DFT results

Crystal  Space group  Case  Method  Remark  Result
SiTe2(110) slab  I-42d  15.5 Å thick film  GGA-PBE  doubtful: it includes the strain energy of another functional's geometry  surface energy 0.37 J/m2
Sn6C5Ge  P3m1  Ga-on-Sn substitution (site 2 of 6), site fraction 1/18  r²SCAN  -  lattice constant a 3.638 Å; lattice constant c 18.31 Å; mean distance from the doped site to its nearest neighbour 1.968 Å; change in volume per atom -1.638 %